Task: estimate the DFT (PBEsol) result for wurtzite CSi (input structure: wurtzite (B4)).
Answer: relative energy E_rel (reference: P3m1 structure) 2.74 meV atom⁻¹

Task: estimate the MACE-MPA-0 (machine-learned potential) result for Si2Sn (space group Fm-3m, no. 225).
Answer: relative energy E_rel (reference: P3m1 structure) 594.6 meV atom⁻¹